Calculated properties

the aqueous oxidation of the Ge-Ge bond of Ge(OGeH3)3-GeH3 (a cluster model of germanium under its native oxide) by H2O2, 3 further explicit waters, etchant at 1 mol/L, multistep oxidation
functional: PBE0-D3(BJ)/SMD//B3LYP-D4
remark: this method missed its lab check; in ωB97M-V/SMD it lies below a neighboring minimum, so is no barrier from that side
Gibbs energy change at 25 °C on going from the separated reactants to transition state 1 (Ge-O formation accompanied by 2 H transfers): 74.9 kJ mol⁻¹

rutile GeO2 [P4_2/mnm], osmium on the germanium site (Os_{Ge}), charge +1, spin 3/2, about D2h symmetry, nucleus: O with 2 Ge at 1.90 to 1.95 Å and 1 Os at 1.93 Å, 1.93 Å from the atom with the most spin, mean of 4 alike
functional: DD-PBE0 on HSE06 geometries
remark: the ground state is unsure
a_iso(¹⁷O): -3.10 MHz
anisotropic ¹⁷O hyperfine coupling constant b (A∥ = a + 2b): -5.59 MHz
CQ(¹⁷O): 6.60 MHz
site spin magnetisation (Voronoi-cell integration): 0.141 electrons

amorphous indium gallium zinc oxide with an atomic ratio of In:Ga:Zn = 1:3:6, Ga atom (bonded to 4 O; 3.51 Å from the defect) at an O vacancy (charge +2; the missing O was bonded to 2 Ga and 1 Zn; nearest metals Ga at 1.6 Å, Ga at 2.0 Å, Zn at 2.4 Å, Ga at 3.3 Å and Zn at 3.3 Å)
functional: HSE06 on r²SCAN geometries
remark: such values missed their lab check; a learned potential made the glass; includes a lasting rearrangement of the glass
C_Q(⁷¹Ga): 16.0 MHz

gaseous W(O)Me, name: methyloxotungsten
functional: binary-encounter-Bethe (BEB) theory on G0W0 levels//ωB97X-D3(BJ)
remark: not checked against measurements
maximum total electron-impact ionization cross section: 10.7 Å²
electron impact energy at maximum σ_ion: 72 eV

transition state in the aqueous oxidation of the Si-H bond of SiH(SiH3)2-H (a cluster model of silicon) by H2O2 with HF, 3 further explicit waters, etchant at 1 mol/L, its parts already together, one-step oxidation; at this point: Si-O forms, H-O forms, Si-H breaks, O-O breaks and 4 H transfers
functional: B3LYP-D4/C-PCM
distance between the central Si and the leaving H: 1.547 Å
magnitude of the imaginary wavenumber: 549 cm⁻¹
incipient Si–O bond length: 1.879 Å
angle between the forming bond and the leaving-group bond: 63 deg

initially bare Si(111), with adatoms and rest atoms (2×2), after adsorbing 2.6 Cl per nm², reaction HCl(g) → Cl(surface) + 1/2 H2(g), 1.53 nm² cell
functional: RPBE//r²SCAN+rVV10
remark: r2SCAN+rVV10 missed its lab check on metals; a rebuilt layer, which a real surface needn't reach
mean reaction energy between zero coverage and this coverage: -1.53 eV

amorphous indium gallium zinc oxide with an atomic ratio of In:Ga:Zn = 1:3:2, O atom (bonded to 1 In, 1 Ga and 1 Zn; 2.35 Å from the defect) at an O vacancy holding one H (charge -1; as H on metal; the missing O was bonded to 2 Ga and 1 Zn; nearest metals Ga at 1.6 Å, Zn at 1.7 Å, Ga at 1.9 Å, Ga at 2.9 Å and Zn at 3.4 Å)
functional: LAK on r²SCAN geometries
remark: such values missed their lab check; a learned potential made the glass; it may ionize in a larger cell; metals trap two of the electrons, and in HSE06 such forms are almost never as stable as charge +1
¹⁷O quadrupolar coupling constant C_Q: 5.14 MHz

aqueous [Ag(C3H2O4)(OH)]²⁻, linear, singlet, ligand bound by 1 carboxyl O; ligand, in any protonation state: malonate
functional: B3LYP-D4/C-PCM with 12 explicit outer waters
average Ag–O(carboxyl) bond length: 2.138 Å
d_avg(Ag–OH): 2.121 Å
number of hydrogen bonds donated to outer-sphere water molecules: 0.00
number of H-bonds accepted by the solute from the outer waters: 10